First-principles data

At the PBEsol Born charges level, the cell's unreacted Si-H bonds (5, held in place) around the step Si-H* + MoO2Cl2 → Si-MoO2Cl* + HCl on H-passivated Si(111) surface with one H bonded to each top-layer Si (supercell cross-section 1.2 nm²) (remark: not checked against measurements; the product may have lower forms; rough, from few k-points) shows a combined infrared band strength of their stretches following the step, for polarisation normal to the surface of 26 km/mol.

At the B2GP-PLYP-D3(BJ)//ωB97X-D3(BJ) level, the gas-phase electron-impact dissociative ionization CF4 + e⁻ → F⁺ + CF3 + 2e⁻ (remark: this method's mean absolute error is over its lab check's limit) shows a minimum energy thermochemically required for the reaction at 0 K of 22.80 eV.

According to r2SCAN, vacancy-mediated Cu diffusion in hexagonal MoC in P-6m2 (Mo-site substitutional–vacancy pair, vacancy also on the Mo site) (remark: this method missed its lab check) has a diffusion activation energy at constant vacancy concentration of 2.13 eV.

According to r2SCAN+rVV10, triethylaluminium adsorbed on methylated amorphous SiO2 as a model for SiOCH, with 2.8 Si–CH3 nm⁻² and 1.4 OH nm⁻² (simulation cell cross-section 1.45 nm²) (remark: one patch of a glass that a learned potential made; the slab may have a lower form) has an adsorption-induced change in cell dipole moment, positive with the positive end outward of -0.49 e Å, a vibrational zero-point term in the adsorption energy of 0.07 eV and an adsorption entropy ΔS_ads at 250 °C and 1 bar, harmonic approximation of -212 J/(mol K).

At the r2SCAN+rVV10//rev-vdW-DF2 level, SiH2SiH2* → 2 SiH2* on the Si-terminated (112) surface of tetragonal WSi2 (remark: not checked against measurements) shows a surface reaction energy ΔE, each adsorbate in its own cell of -0.31 eV.

At the r2SCAN-D4//PBE0-D3(BJ) level, the gas-phase reaction WF5(NCO) → WF5 + NCO (remark: not checked against measurements) shows a bond-breaking enthalpy at 298 K of 389.3 kJ mol⁻¹.

According to ωB97M-V/SMD//B3LYP-D4 with 12 explicit outer waters, the reaction [Co(H2O)6]²⁺ + C2H8N2 ⇌ [Co(C2H8N2)(H2O)4]²⁺ + 2 H2O in aqueous solution (ligand, in any protonation state: ethylenediamine) (remark: this method missed its lab check; the method's mean absolute error on like measurements is 1.8 log units; a structure keeps a stray imaginary mode) has a lg K for complex formation at 25 °C of 9.9 and a standard Gibbs free energy change for the reaction at 25 °C of -56.7 kJ mol⁻¹.

According to r2SCAN-D4//ωB97X-D3(BJ), the gas-phase dissociation Mo(EtCp)2H2 → Mo(EtCp)2H + H (remark: not checked against measurements) has a bond cleavage energy at 0 K of 2.76 eV.

According to r2SCAN with HSE06 band edges, Ru at an interstitial site in B-Nb2O5 in C2/c (remark: a lower state may be missing; less sure for a partly filled d or f shell; a charge may not be stable; the host's gap is unsure) has a trap level E_t − E_v (2+/3+) of 2.15 eV and a trap depth E_c − E_t (2+/3+) of 1.91 eV.

At the PBEsol + Landauer transport level, S in fcc Rh (at the Σ3 (111)[1-10] coherent twin STGB) (taking the place of rhodium atoms, 1.33 solute atoms per square nanometre) (remark: the same calculation in r2SCAN missed its lab check on pure metals' clean boundaries; may not be converged) shows a solute-induced increase in specific grain boundary resistance of 0.0953 fΩ m², an AR of 0.173 fΩ m², a R̄ of 27.6 % and a Landauer G/A of 1.594 ×10¹⁵ S/m².

According to r2SCAN + a Boltzmann-Landauer line model, a polycrystalline fluorite CoSi2 interconnect line with a 1 nm nonconducting liner (aspect ratio 2, 295 K, diffuse walls, grain length = line width) (remark: not checked against measurements; some of the line model's inputs missed their lab checks; the grain boundaries' resistance may not be converged; a grain boundary is taken without spin, though a magnetic state lies lower; the grain boundaries' resistance may depend on the cell) has an interconnect line resistance per unit length, trench width 8 nm of 6480 Ω/μm, an interconnect line resistance per unit length, trench width 10 nm of 3030 Ω/μm, an interconnect line resistance per unit length, trench width 15 nm of 841 Ω/μm, an interconnect line resistance per unit length, trench width 20 nm of 360 Ω/μm, an interconnect line resistance per unit length, trench width 50 nm of 31.3 Ω/μm and an interconnect line resistance per unit length, trench width 12 nm of 1680 Ω/μm.

At the B2GP-PLYP-D3(BJ)//ωB97X-D3(BJ) level, the gas-phase dissociation MoOCl(OtBu) → MoOCl + OtBu (remark: not checked against measurements) shows a bond cleavage energy at 0 K of 4.43 eV.

At the r2SCAN+rVV10 with HSE06 band edges level, As-site S in cubic AlIn3As4 in P-43m (ordered alloy) (remark: this method missed its lab check) shows a highest thermodynamically stable charge state of 1 e and a q_min (lowest stable charge state) of 0.00 e.

At the RPBE on r2SCAN+rVV10 geometries level, Ir adatom on free-standing single-layer 1H-MoS2 under 4% biaxial tensile strain, with one S vacancy in the top face and one in the bottom face as close as possible (remark: the same calculation in r2SCAN+rVV10 missed its lab check) shows a binding energy at the global-minimum site with respect to the free atom, positive if bound of 5.60 eV, a transition-state energy relative to the isolated atom, for passage through the sheet of -5.08 eV, an energy relative to an adatom on the pristine sheet at its deepest site of -2.90 eV and a saddle-point energy for permeation through the sheet, relative to an adatom on the pristine sheet of -2.37 eV.

According to LDA, vacancy-compensated Ca-doped HfO2 (monoclinic, P21/c) with 6.25% Ca on cation sites and 3.12% vacancies on O sites (coherent with the (111) plane of the polar phase at +2% biaxial strain, in its own most stable orientation, one SQS supercell (Hf30Ca2O62)) (remark: not checked against measurements) has a mean static dielectric constant at fixed strain of 17.8, a strain-clamped static relative permittivity normal to the film, long axis at about 55° and twofold axis at about 55° to the normal, which lies in the obtuse angle of 18.1, a mean high-frequency relative permittivity of 4.99, a smallest eigenvalue of the static ε_r tensor at zero strain change of 15.3, an intermediate principal clamped static permittivity ε^S of 18.6 and an ε_max^S (static, largest principal value) of 19.7.

At the rev-vdW-DF2//r2SCAN+rVV10 level, the reaction HfCp(NMe2)3 → Hf(C5H5)(NMe2)2* + NMe2* (opening one of the surface's Si-N bonds; HfCp(NMe2)3 = (cyclopentadienyl)tris(dimethylamido)hafnium) on a-Si3N4 with 4.3 F/nm² and 4.3 NH/nm² (simulation cell cross-section 1.16 nm²) (remark: r2SCAN+rVV10 missed its lab check on barriers; a higher saddle may lie on the way; crowded by its periodic images; its edge-sharing tetrahedra may be unusually reactive; one patch of a glass that a learned potential made; the saddle covers only part of the step; the slab has a lower form) shows a ΔE‡ relative to the separated reactants of -0.64 eV.

At the r2SCAN+rVV10 level, the reaction Si-C + HF → Si-F + H-C of one molecule with one Si-C bond in hydrogenated amorphous silicon carbide (SiC:H) with 42% H (modelled as Si40C44H60) (at one 1.89 Å bond picked as typical, with the attacked Si bonded to 4 C, and the leaving C to 2 H and 2 Si at angles of 105°, 107° and 115° to the bond) (remark: barely checked against measurements; the glass is a bond-switching model; probably about 0.2 eV too low, to judge by coupled cluster on molecules; the highest of 2 saddles; a higher saddle may lie on the way) shows an E_TS (vs. free gas + empty glass) of 1.87 eV and an activation barrier ΔE‡ referenced to the molecule's most stable precursor state at the bond of 2.21 eV.

At the optB88-vdW//rev-vdW-DF2 level, splitting of chemisorbed SiH2 into adsorbed SiH and a hydrogen adatom on Si-terminated MoSi2(112) with the tetragonal structure (remark: the same calculation in rev-vdW-DF2 missed its lab check; the surface itself rearranges; no saddle, as the path falls straight to the products) shows a peak energy of the proposed reaction pathway with respect to the adsorbed reactant of 0.69 eV.

According to HSE06 on r2SCAN geometries, an O atom (bonded to 2 In, 1 Ga and 1 Zn; 2.57 Å from the defect) at an O vacancy holding one H (charge +1; as H on metal; the missing O was bonded to 1 In, 1 Ga and 2 Zn; nearest metals Zn at 1.7 Å, Zn at 1.9 Å, Ga at 2.2 Å, In at 2.5 Å and Zn at 3.1 Å) in InGaZnO4 (amorphous, low density, 4.75 g/cm³) (remark: such values missed their lab check; a learned potential made the glass) has a ¹⁷O quadrupole coupling constant (C_Q) of 4.93 MHz.

At the r2SCAN+rVV10+SOC level, a lone Ge adatom on free-standing phosphorene-like (puckered) monolayer GeS (remark: such values missed their lab check) shows a trap level E_t − E_v (1+/2+) of -0.06 eV, a trap depth E_c − E_t (1+/2+) of 2.02 eV, a vacuum-aligned ε(+2/+1) of -5.40 eV, a trap level E_t − E_v (0/1+) of 0.58 eV, a trap depth E_c − E_t (0/1+) of 1.38 eV and a vacuum-aligned ε(+1/0) of -4.76 eV.

According to r2SCAN, an ordered alloy with Sn substituting for 1 of 8 Al atoms in AlN in P6_3mc (WZ structure, P3m1 Al7SnN8 cell, charge state q = 0, (10-10)[-12-10] shear loading, other σ_ij = 0) (remark: run without spin, though a magnetic state lies lower at the highest stress) has a volume strain ε_V under 1.4% applied shear strain of -0.2 %, a volume strain ε_V under 2.4% applied shear strain of -0.2 %, a volume strain ε_V under 3.5% applied shear strain of -0.3 %, a volume strain ε_V under 7% applied shear strain of -0.4 %, a volume strain ε_V under 10.5% applied shear strain of -0.6 % and a volume strain ε_V under 14% applied shear strain of -0.8 %.

According to r2SCAN ΔSCF on r2SCAN+rVV10 geometries, a C atom (bonded to H, 2 C and Hf; one of 5 alike) of intact adsorbed HfCp(NMe2)3 on adsorbate-free Ir (111) facet (surface concentration Γ = 0.98 nm⁻²) (remark: not checked against measurements; the hole is probably overscreened in this small cell; a charge-transfer final state, so the main line may lie higher) has a core-level C 1s binding-energy shift (relative to C bonded to H, 2 C and Hf in gaseous HfCp(NMe2)3, after adding the adsorbate-free surface's work function) of 0.71 eV and a final-state (screening) part of the C 1s shift (relative to C bonded to H, 2 C and Hf in gaseous HfCp(NMe2)3, after adding the adsorbate-free surface's work function) of -1.53 eV.

At the PBEsol (partly with r2SCAN force constants) + T-matrix and Boltzmann transport level, Ga-site Au in zinc-blende GaAs in F-43m (q = -2, no scattering by free electrons or holes) (remark: the same calculation in r2SCAN missed its lab check on dopants that give free carriers; the defect's scattering is probably a little low; from a small supercell, whose images affect the defect strongly) shows a lattice thermal conductivity (LTC) with 1 × 10^17 defects/cm^3 at T = 300 K of 35.8 W m⁻¹ K⁻¹, a lattice thermal conductivity (LTC) with 1 × 10^18 defects/cm^3 at T = 300 K of 34.8 W m⁻¹ K⁻¹, a κ_L at 300 K with 1 × 10¹⁹ defects/cm³ of 30.2 W m⁻¹ K⁻¹, a 300 K lattice thermal conductivity at a defect density of 1E20 cm-3 of 18.9 W m⁻¹ K⁻¹ and a phonon heat conductivity for 1 × 10²¹ defects per cubic centimeter at 300 K of 7.64 W m⁻¹ K⁻¹.

According to LAK on r2SCAN geometries, an In atom (neighbours O at 2.10, 2.11, 2.17, 2.19 and 2.44 Å; nearest metal In at 3.23 Å; 3.72 Å from the defect) at an O vacancy (charge +1; the missing O was bonded to 4 In; nearest metals In at 2.0 Å, In at 2.2 Å, In at 2.3 Å, In at 3.0 Å and Ga at 3.2 Å) in amorphous oxide of In and Ga in the atomic ratio 3:1 (remark: not checked against measurements; a learned potential made the glass; it may ionize in a larger cell; the isotropic part lacks core polarization; this form is never the stable one in HSE06) has an isotropic hyperfine parameter a for In-115 of 138 MHz, a principal value of A(¹¹⁵In) with the smallest magnitude of 137 MHz, a middle eigenvalue of the In-115 hyperfine matrix (ordered by magnitude) of 138 MHz and a ¹¹⁵In hyperfine interaction along the principal axis of strongest coupling of 140 MHz.